Fe2VO5 (C2/c); r²SCAN+U; theoretical lowest direct bandgap 1.33 eV
Ta3Mo5C4N4 (Pmm2); r²SCAN; theoretical energy gap 0.00 eV
CaSb2Te4 (R-3m); AMSET without the carriers' screening of phonons (r²SCAN's bands fitted to HSE06's, with spin-orbit coupling); electron mobility at 600 K (AMSET) 67 cm2/V·s; peak n-type thermoelectric power factor S²σ at 600 K from AMSET 4.2 μW/(cm K²); thermoelectric power from AMSET for 10¹⁹ electrons/cm³ at 600 K -210 μV K⁻¹; zT_max (n-type, 600 K, assumed κ_lat) 0.21; second-best-axis μn at 600 K computed with AMSET 95 cm2/V·s; Fröhlich scattering rate for electrons in the pristine material at 600 K 96.6 per ps
ThMnB4 (thorium manganese boride) (Pbam), (211) slab; r²SCAN; surface energy γ 2.03 J m⁻²